Computed values

Cs₃ScF₆ (cesium hexafluoroscandate) (Fm3̄m, no. 225); DFT-HSE06; calculated smallest valence-to-conduction band gap at the same k-point 8.540 eV; directionally averaged hole effective mass (harmonic mean) 1.516 m₀
cadmium tin oxide (CdSnO₂) (Imma, no. 74); HSE06+D3; calculated smallest valence-to-conduction band gap at the same k-point 1.434 eV
thallium gallium fluoride (TlGaF₆) (R3̄, no. 148); GLLB-SC; calculated smallest valence-to-conduction band gap at the same k-point 5.774 eV
CS₂ (carbon disulfide) (P4₂/mnm, no. 136), under 2 GPa; TASK; calculated smallest valence-to-conduction band gap at the same k-point 3.330 eV
scandium aluminum gallium nitride (Sc₂AlGaN₄) (Pm, no. 6), under 5 GPa; B1WC; calculated smallest valence-to-conduction band gap at the same k-point 2.752 eV
orthorhombic zinc silicon nitride (Pna2₁, no. 33), +1.8% shear, axes [100] and [010]; DFT-r2SCAN; calculated smallest valence-to-conduction band gap at the same k-point 4.171 eV
C₁₂H₃₀I₄N₂ (C2/m, no. 12), under 1.5 GPa; DFT-HSE06; calculated smallest valence-to-conduction band gap at the same k-point 2.880 eV
Ga6PAs5 (C2), +1% uniaxial strain along [100]; DD-RSH-CAM; calculated smallest valence-to-conduction band gap at the same k-point 1.495 eV